Calculated properties

Hg₄Mg₃Se₇ in R3m (R3m order with 29% unlike pairs) was studied in SevenNet-0 (machine-learned potential), where its energy relative to the R3m order with 14% unlike pairs equals 4.920 meV/atom.